We ran HSE06 on YWN3 (010) (C2/m, no. 12) (t_film = 3.6 Å) and found that its calculated energy gap is 1.83 eV.

We ran HISS on SrAgIn (P-62m, no. 189) and found that its calculated energy gap is 0.00 eV.

We ran r2SCAN on a (010) film of Bi2InSbTe6 (about 10 Å thick (on the ordered crystal's own axes)) and found that its calculated energy gap is 0.00 eV.

We ran LDA on MgSc2Se (11-20) (R-3m, no. 166) (t_film = 9.0 Å) and found that its calculated energy gap is 0.00 eV.

We ran HSE06 on the (100) surface of BaMg2Ga6 (Immm) (8.6 Å film) and found that its calculated energy gap is 0.00 eV.

When ZrSi2O6 (001) (C2/c, no. 15) (t_film = 10.2 Å) is calculated with HSE06, the calculated energy gap is 5.43 eV.

When a (010)-oriented film of Ba3SnCl2 (~10 Å thick, indexed on the ordered crystal's axes, outermost Ba replaced by Sr) is calculated with r2SCAN, the calculated energy gap is 0.00 eV.

We ran mBEEF on the (100) surface of BaInGa2Ge (C2) (4.8 Å film) and found that its calculated energy gap is 0.00 eV.

We ran HSEsol on a (0001)-oriented film of Ge3N4 (~8 Å thick, outermost N replaced by As) and found that its calculated energy gap is 2.00 eV.

When AuZnGe (110) (F-43m, no. 216) (t_film = 4.3 Å) is calculated with HSE06, the calculated energy gap is 0.00 eV.

We ran HSE06 on Co3Zn (10-10) (R-3m, no. 166) (t_film = 6.5 Å) and found that its calculated energy gap is 0.00 eV.

When Ru3Al5 (P4/mmm) is calculated with PBEsol, the calculated energy gap is 0.00 eV.

We ran HISS on a (100)-oriented film of BaRh2GeP (~8 Å thick) and found that its calculated energy gap is 0.00 eV.

When PdAuAg4 (100) (C2/m, no. 12) (t_film = 12.8 Å) is calculated with HSE06, the calculated energy gap is 0.00 eV.

When a (001) film of CdHfF6 (about 8 Å thick, with Br for the outermost F) is calculated with HSE12s, the calculated energy gap is 4.70 eV.

We ran HISS on the (100) surface of AgPbSeF (P4/nmm) (12.3 Å film) and found that its calculated energy gap is 2.40 eV.

We ran vdW-DF-cx on SrCoGe2 (11-20) (R-3m, no. 166) (t_film = 8.0 Å) and found that its calculated energy gap is 0.00 eV.

We ran PBEsol on ordered InSe0.5S0.5 (110) (Pmn21, no. 31) (t_film = 7.6 Å) and found that its calculated energy gap is 0.96 eV.

We ran HSE06 on SrGaSb (Pnma) and found that its calculated energy gap is 0.00 eV.

When Cu2TiF6 (P-31m, no. 162) is calculated with PBE0, the calculated energy gap is 3.38 eV.

When a (100)-oriented film of Ti2Nb3Ru5 (~13 Å thick ({211} of the parent cubic lattice)) is calculated with HISS, the calculated energy gap is 0.00 eV.

When MnFe6Ge6 (10-11) (P6/mmm, no. 191) (t_film = 3.8 Å) is calculated with PBEsol, the calculated energy gap is 0.00 eV.

We ran r2SCAN on CuMoO4-III (001) (P-1, no. 2) (t_film = 11.6 Å) (remark: not the ground state) and found that its calculated energy gap is 0.62 eV.

When Ca3Pd2Ga3Ge (10-10) (P-62m, no. 189) (t_film = 12.6 Å) is calculated with r2SCAN, the calculated energy gap is 0.00 eV.

When post-perovskite MgSiO3 (110) (t_film = 10.3 Å) is calculated with HSE06, the calculated energy gap is 5.14 eV. Measurements on bulk MgSiO3 (enstatite, Pbca) find a band gap of 8.8 eV (300 K, normal-incidence specular reflectance).

When the (010) surface of Ba2SrAl2As4 (C2/m) (8.3 Å film) is calculated with HSE06, the calculated energy gap is 0.50 eV.

We ran HSE06 on the (100) surface of Ca4BiTe2I (I4/mmm) (9.5 Å film) and found that its calculated energy gap is 1.82 eV.

When Ba3Au4Cu2 (010) (C2/m, no. 12) (t_film = 9.2 Å) is calculated with HISS, the calculated energy gap is 0.00 eV.

We ran r2SCAN on a (111) film of MoO2 (about 8 Å thick, with Se for the outermost O) and found that its calculated energy gap is 0.00 eV.

When Sc5ZrP6 (010) (C2/m, no. 12) (t_film = 16.7 Å) is calculated with vdW-DF-cx, the calculated energy gap is 0.00 eV.

We ran r2SCAN on Zn2Cr3O8 (100) (C2/m, no. 12) (t_film = 14.2 Å) and found that its calculated energy gap is 0.00 eV.

We ran HSE12s on BaMgAg (100) (P4/nmm, no. 129) (t_film = 9.4 Å) and found that its calculated energy gap is 0.00 eV.